According to transition-state theory with Eckart tunneling on CCSD(T)//ωB97X-D3(BJ), RhH(CO)₄ + SiHCl → Rh(SiH₂Cl)(CO)₄ (insertion, gas phase) (remark: the same calculation in ωB97M-V missed its lab check on rates; may be far slower at low pressure; its basis overbinds saddles with such heavy atoms, so the barrier is probably too low) has a log10 of the bimolecular rate constant in cm³/(molecule·s) at 100 °C (high-pressure limit) of -12.3, a log10 of the bimolecular rate constant in cm³/(molecule·s) at 200 °C (high-pressure limit) of -12.7, a log10 of the bimolecular rate constant in cm³/(molecule·s) at 300 °C (high-pressure limit) of -13.0 and a log10 of the bimolecular rate constant in cm³/(molecule·s) at 400 °C (high-pressure limit) of -13.1.
According to transition-state theory with Eckart tunneling on CCSD(T)//ωB97X-D3(BJ), the protonolysis reaction ZrF₃I(g) + HI(g) → ZrF₂I₂(g) + HF(g) (remark: the same calculation in ωB97M-V missed its lab check on rates; its basis overbinds saddles with such heavy atoms, so the barrier is probably too low) has a log10 of the bimolecular rate constant in cm³/(molecule·s) at 100 °C (high-pressure limit) of -18.0, a log10 of the bimolecular rate constant in cm³/(molecule·s) at 200 °C (high-pressure limit) of -17.0, a log10 of the bimolecular rate constant in cm³/(molecule·s) at 300 °C (high-pressure limit) of -16.3 and a log10 of the bimolecular rate constant in cm³/(molecule·s) at 400 °C (high-pressure limit) of -15.8.
According to transition-state theory with Eckart tunneling on r2SCAN-D4//ωB97X-D3(BJ), the formation of MoH(CH₂CHCHCH₂)₂(OH) from Mo(CH₂CHCHCH₂)₂ and H₂O by gas-phase oxidative addition (remark: the same calculation in ωB97M-V missed its lab check on rates; needs a change of spin, so may be far slower; another path, which needs no crossing of spins, may set the rate; may be far slower at low pressure) has a log10 of the singlet-channel high-pressure limiting rate coefficient in cm³ molecule⁻¹ s⁻¹ at 100 °C of -21.5, a log10 of the singlet-channel high-pressure limiting rate coefficient in cm³ molecule⁻¹ s⁻¹ at 200 °C of -20.1, a log10 of the singlet-channel high-pressure limiting rate coefficient in cm³ molecule⁻¹ s⁻¹ at 300 °C of -19.1 and a log10 of the singlet-channel high-pressure limiting rate coefficient in cm³ molecule⁻¹ s⁻¹ at 400 °C of -18.4.
According to transition-state theory with Eckart tunneling on PBE0-D3(BJ)//ωB97X-D3(BJ), the protonolysis reaction SiCl₄(g) + CH₃CH₂OH(g) → SiCl₃OCH₂CH₃(g) + HCl(g) (remark: the same calculation in ωB97M-V missed its lab check on rates; part of the path wasn't followed, so the barrier may be higher) has a log10 of the bimolecular rate constant in cm³/(molecule·s) at 100 °C (high-pressure limit) of -22.7, a log10 of the bimolecular rate constant in cm³/(molecule·s) at 200 °C (high-pressure limit) of -21.0, a log10 of the bimolecular rate constant in cm³/(molecule·s) at 300 °C (high-pressure limit) of -19.9 and a log10 of the bimolecular rate constant in cm³/(molecule·s) at 400 °C (high-pressure limit) of -19.1.
At the transition-state theory with Eckart tunneling on PBE0-D3(BJ)//ωB97X-D3(BJ) level, the protonolysis reaction Sn(CH₃)₃(OH)(g) + H₂O(g) → Sn(CH₃)₂(OH)₂(g) + CH₄(g) (remark: the same calculation in ωB97M-V missed its lab check on rates) shows a log10 of the bimolecular rate constant in cm³/(molecule·s) at 100 °C (high-pressure limit) of -30.8, a log10 of the bimolecular rate constant in cm³/(molecule·s) at 200 °C (high-pressure limit) of -27.3, a log10 of the bimolecular rate constant in cm³/(molecule·s) at 300 °C (high-pressure limit) of -24.9 and a log10 of the bimolecular rate constant in cm³/(molecule·s) at 400 °C (high-pressure limit) of -23.2.
According to transition-state theory with Eckart tunneling on ωB97M-V//ωB97X-D3(BJ), the gas-phase protolysis Hf(OH)I3 + H2O → Hf(OH)2I2 + HI (remark: this method missed its lab check on rates) has a log10 of the bimolecular rate constant in cm³/(molecule·s) at 100 °C (high-pressure limit) of -16.0, a log10 of the bimolecular rate constant in cm³/(molecule·s) at 200 °C (high-pressure limit) of -15.3, a log10 of the bimolecular rate constant in cm³/(molecule·s) at 300 °C (high-pressure limit) of -14.9 and a log10 of the bimolecular rate constant in cm³/(molecule·s) at 400 °C (high-pressure limit) of -14.5.
At the transition-state theory with Eckart tunneling on r2SCAN-D4//ωB97X-D3(BJ) level, the formation of PtH(SiCl₃)(CH₃)₂ from Pt(CH₃)₂ and SiHCl₃ by gas-phase oxidative addition (remark: the same calculation in ωB97M-V missed its lab check on rates; in ωB97M-V at 300 °C it's limited by collisions, so only an upper bound; overstated, as the saddle lies below the reactants; may be far slower at low pressure) shows a log10 of the bimolecular rate constant in cm³/(molecule·s) at 100 °C (high-pressure limit) of -9.6, a log10 of the bimolecular rate constant in cm³/(molecule·s) at 200 °C (high-pressure limit) of -9.6, a log10 of the bimolecular rate constant in cm³/(molecule·s) at 300 °C (high-pressure limit) of -9.5 and a log10 of the bimolecular rate constant in cm³/(molecule·s) at 400 °C (high-pressure limit) of -9.5.
According to transition-state theory with Eckart tunneling on r2SCAN-D4//ωB97X-D3(BJ), Ti(CH₃)Cl₃ + SiF₂ → Ti(SiF₂CH₃)Cl₃ (insertion, gas phase) (remark: the same calculation in ωB97M-V missed its lab check on rates; may be far slower at low pressure) has a log10 of the bimolecular rate constant in cm³/(molecule·s) at 100 °C (high-pressure limit) of -15.1, a log10 of the bimolecular rate constant in cm³/(molecule·s) at 200 °C (high-pressure limit) of -14.9, a log10 of the bimolecular rate constant in cm³/(molecule·s) at 300 °C (high-pressure limit) of -14.8 and a log10 of the bimolecular rate constant in cm³/(molecule·s) at 400 °C (high-pressure limit) of -14.7.
According to transition-state theory with Eckart tunneling on ωB97M-V//ωB97X-D3(BJ), the gas-phase ligand exchange Sc(MeCp)3 + AlCl3 → Sc(MeCp)2Cl + Al(MeCp)Cl2 (remark: not checked against measurements; in ωB97M-V at 300 °C it's limited by collisions, so only an upper bound; overstated, as the saddle lies below the reactants) has a log10 of the bimolecular rate constant in cm³/(molecule·s) at 100 °C (high-pressure limit) of -9.6, a log10 of the bimolecular rate constant in cm³/(molecule·s) at 200 °C (high-pressure limit) of -9.6, a log10 of the bimolecular rate constant in cm³/(molecule·s) at 300 °C (high-pressure limit) of -9.6 and a log10 of the bimolecular rate constant in cm³/(molecule·s) at 400 °C (high-pressure limit) of -9.9.
At the transition-state theory with Eckart tunneling on PW6B95-D3(BJ)//ωB97X-D3(BJ) level, the gas-phase protolysis MoHCp(CO)3 + N2H4 → MoH(NH2NH)(CO)3 + CpH (remark: the same calculation in ωB97M-V missed its lab check on rates) shows a log10 of the bimolecular rate constant in cm³/(molecule·s) at 100 °C (high-pressure limit) of -34.5, a log10 of the bimolecular rate constant in cm³/(molecule·s) at 200 °C (high-pressure limit) of -30.4, a log10 of the bimolecular rate constant in cm³/(molecule·s) at 300 °C (high-pressure limit) of -27.7 and a log10 of the bimolecular rate constant in cm³/(molecule·s) at 400 °C (high-pressure limit) of -25.7.
According to transition-state theory with Eckart tunneling on PBE0-D3(BJ)//ωB97X-D3(BJ), the gas-phase insertion SiH(N(CH3)2)3 + SiF2 → CH3N(CH3)Si(N(CH3)2)(SiHF2)N(CH3)CH3 (remark: the same calculation in ωB97M-V missed its lab check on rates; may be far slower at low pressure) has a log10 of the bimolecular rate constant in cm³/(molecule·s) at 100 °C (high-pressure limit) of -22.6, a log10 of the bimolecular rate constant in cm³/(molecule·s) at 200 °C (high-pressure limit) of -21.0, a log10 of the bimolecular rate constant in cm³/(molecule·s) at 300 °C (high-pressure limit) of -19.9 and a log10 of the bimolecular rate constant in cm³/(molecule·s) at 400 °C (high-pressure limit) of -19.1.
According to transition-state theory with Eckart tunneling on PW6B95-D3(BJ)//ωB97X-D3(BJ), the gas-phase protolysis Sn(CH3O)Cl3 + CH3OH → Sn(CH3O)2Cl2 + HCl (remark: the same calculation in ωB97M-V missed its lab check on rates) has a log10 of the bimolecular rate constant in cm³/(molecule·s) at 100 °C (high-pressure limit) of -21.4, a log10 of the bimolecular rate constant in cm³/(molecule·s) at 200 °C (high-pressure limit) of -20.0, a log10 of the bimolecular rate constant in cm³/(molecule·s) at 300 °C (high-pressure limit) of -19.1 and a log10 of the bimolecular rate constant in cm³/(molecule·s) at 400 °C (high-pressure limit) of -18.4.
According to transition-state theory with Eckart tunneling on PW6B95-D3(BJ)//ωB97X-D3(BJ), the gas-phase protolysis IrCl3 + H2O2 → Ir(OOH)Cl2 + HCl (remark: the same calculation in ωB97M-V missed its lab check on rates; overstated, as the saddle lies below the reactants; strong spin-orbit coupling is left out) has a log10 of the bimolecular rate constant in cm³/(molecule·s) at 100 °C (high-pressure limit) of -12.4, a log10 of the bimolecular rate constant in cm³/(molecule·s) at 200 °C (high-pressure limit) of -12.7, a log10 of the bimolecular rate constant in cm³/(molecule·s) at 300 °C (high-pressure limit) of -12.9 and a log10 of the bimolecular rate constant in cm³/(molecule·s) at 400 °C (high-pressure limit) of -13.0.
At the transition-state theory with Eckart tunneling on r2SCAN-D4//ωB97X-D3(BJ) level, the gas-phase abstraction Rh(EtCp)(cod) + H → Rh(cyclo[C(CHCH3)CHCHCHCH])(cod) + H2 (cod: 1,5-cyclooctadiene) (remark: not checked against measurements) shows a log10 of the bimolecular rate constant in cm³/(molecule·s) at 100 °C (high-pressure limit) of -9.1, a log10 of the bimolecular rate constant in cm³/(molecule·s) at 200 °C (high-pressure limit) of -9.3, a log10 of the bimolecular rate constant in cm³/(molecule·s) at 300 °C (high-pressure limit) of -9.5 and a log10 of the bimolecular rate constant in cm³/(molecule·s) at 400 °C (high-pressure limit) of -9.6.
At the transition-state theory with Eckart tunneling on PBE0-D3(BJ)//ωB97X-D3(BJ) level, the exchange reaction RuOF₄(g) + Al(CH₃)₂Cl(g) → RuOClF₃(g) + Al(CH₃)₂F(g) (remark: not checked against measurements; overstated, as the saddle lies below the reactants) shows a log10 of the bimolecular rate constant in cm³/(molecule·s) at 100 °C (high-pressure limit) of -10.1, a log10 of the bimolecular rate constant in cm³/(molecule·s) at 200 °C (high-pressure limit) of -10.9, a log10 of the bimolecular rate constant in cm³/(molecule·s) at 300 °C (high-pressure limit) of -11.6 and a log10 of the bimolecular rate constant in cm³/(molecule·s) at 400 °C (high-pressure limit) of -12.0.
At the transition-state theory with Eckart tunneling on PBE0-D3(BJ)//ωB97X-D3(BJ) level, the exchange reaction WOF₄(g) + SiCl(CH₃)₃(g) → WOClF₃(g) + SiF(CH₃)₃(g) (remark: not checked against measurements) shows a log10 of the bimolecular rate constant in cm³/(molecule·s) at 100 °C (high-pressure limit) of -24.3, a log10 of the bimolecular rate constant in cm³/(molecule·s) at 200 °C (high-pressure limit) of -22.4, a log10 of the bimolecular rate constant in cm³/(molecule·s) at 300 °C (high-pressure limit) of -21.1 and a log10 of the bimolecular rate constant in cm³/(molecule·s) at 400 °C (high-pressure limit) of -20.2.